Within DFT-r2SCAN, the oxygen vacancy near the interface between Al2O3 and Ga-terminated GaAs(001) (5.9 Å into the amorphous Al2O3 from interface 2, the lower cation-terminated (001) face of GaAs against Al2O3, at a site bonded to 3 Al) (remark: one site in one model; a metastable level in HSE06; the same calculation in HSE06 missed its lab check) is found to have an E_t − E_v (+1/0), GaAs of 0.71 eV.